Task: estimate the r²SCAN+rVV10 result for Pm-3n Nb3Pt(100) on Fm-3m KF(100).
Answer: shortest distance across 2.12 Å and interface dipole 3.22 eV

Q: What does r²SCAN+rVV10 give for W(100) (Pm-3n) grown on Bi$_2$MgO$_6$(100) (P4$_2$/mnm)?
A: The shortest distance across is 1.87 Å and the interface dipole is -1.15 eV.

Task: estimate the r²SCAN+rVV10 result for P-3m1 SiTe2(10-10) on Fm-3m PbSe(111), fit 3.
Answer: shortest distance across 3.22 Å and interface dipole 0.427 eV

Task: estimate the r²SCAN+rVV10 result for PtGe$_2$(010) (Pnnm) grown on GeSe(100) (Pnma).
Answer: shortest distance across 2.55 Å and interface dipole 0.429 eV

Task: estimate the r²SCAN+rVV10 result for Au(100) (Fm-3m) grown on Na$_3$OCl(100) (Pm-3m).
Answer: shortest distance across 2.20 Å and interface dipole 2.21 eV

Task: estimate the r²SCAN+rVV10 result for NbRh$_3$(100) (Pm-3m) grown on BaCu$_2$S$_2$(001) (Pnma).
Answer: shortest distance across 2.32 Å and interface dipole 0.430 eV

Q: What does r²SCAN+rVV10 give for Nb$_2$GaC(0001) (P6$_3$/mmc) grown on YTaO$_4$(001) (P2/c)?
A: The shortest distance across is 2.03 Å and the interface dipole is 0.745 eV.

Task: estimate the r²SCAN+rVV10 result for VN(100) (Fm-3m) grown on SrS$_2$(112) (I4/mcm).
Answer: shortest distance across 2.47 Å and interface dipole 0.635 eV